compound & symmetry & system & theory & remark & magnetic moment per atom [μB per atom] \\
\hline
Co-Ni compound CoNi2 & #12 & - & OFR2 & - & 0.99 \\
V-Mn-Ni compound VMnNi2 & #139 & - & GGA-PBEsol & doubtful & 0.50 \\
Mn2Ga3 & P-3m1 & -3.6% biaxial strain in the (0001) plane & GGA-PBEsol & - & 0.62 \\
VMoFe2As4 & Pm & - & HISS & - & 0.86 \\